Calculated properties

* Ba<sub>3</sub>SnS [Pnma, #62], temperature: 300: Boltzmann equation in r2SCAN+rVV10 isotropic average of the lattice thermal conductivity tensor at 300 K (Boltzmann transport, r2SCAN meta-GGA) 0.86 W/(m·K), lattice contribution to the thermal conductivity along the least conducting axis at 300 K, calculated by solving the BTE with the r²SCAN functional 0.78 W/(m·K), max/min LTC anisotropy at 300 K (DFT-r2SCAN + BTE) 1.25